First-principles data

PET-MAD-S 1.6 (machine-learned potential) gives Au2LiZn4 (R-3m) a lowest optical phonon frequency at Γ (imaginary shown as negative) of 26.84 cm-1.
hybrid DFT (HSE06) predicts that C2SiTi (Pmn2_1) has a calculated direct band gap of 1.989 eV.
SCAN predicts that GeSb2Se4 (R-3m) (remark: doubtful: it includes the strain energy of another functional's geometry) has an enthalpy of formation of -0.2 eV/atom.
DFT (r2SCAN) predicts that AlGeRe (P4/nmm) (keeping the ReAlSi lattice) has an average nearest-neighbor distance of 2.576 Å and an avg. NN distance at the Ge site (10 neighbors) of 2.628 Å.
DFT (r2SCAN) predicts that Hg3In3As2PSe3 (Cm) (+3% biaxial strain in the (010) plane) has a unit-cell edge length a of 7.678 Å, a b-axis length of 12.61 Å, a c lattice constant of 7.742 Å, a mass density of 6.403 g cm⁻³, an average nearest-neighbor distance of 2.605 Å and a minimum first-shell coordination distance d_min of P of 2.516 Å.
DFT (LDA) predicts that BaGe2SiZn (I4mm) has an average volume per atom of 21 Å³/atom.
r2SCAN+D3(BJ) predicts that InLiSSe (I2_12_12_1) has a static dielectric constant ε0 of 8.
DFT-PBEsol gives Al2Ga3InN6 (Pmm2) an average volume per atom of 12 Å³/atom.
DFT-PBEsol predicts that SC16 gallium(III) arsenide ((111)-plane biaxial strain: +1.5%) has a calculated energy band gap of 0.0 eV. Measurements on GaAs (phase not stated) find a band gap of 1.43 eV (low-temperature grown).
DFT-PBEsol gives AlBiN4Sc2 (Pmmm) (remark: without LO-TO splitting) a highest Γ-point phonon frequency of 596 cm-1.
hybrid DFT (HSE06) predicts that B2GeMgN4 (I-42m) (uniaxially strained by +1.2% along [100]) has a calculated direct band gap of 4.416 eV.
PET-OMat-S (machine-learned potential) gives CuGa6Ti3Zn2 (C2/m) a polycrystalline shear modulus in the Voigt-Reuss-Hill approximation of 60.61 GPa, an E_Hill of 151.6 GPa, a Γ-point frequency of the computational cell's topmost phonon branch of 274.3 cm-1, an alloy formation enthalpy from the P4/mmm parent compounds TiZnGa2 and TiCuGa2 of -11.30 meV per atom, a Poisson's ratio (Voigt–Reuss–Hill average) of 0.251 and a polycrystalline P-wave velocity of 5.126 km/s.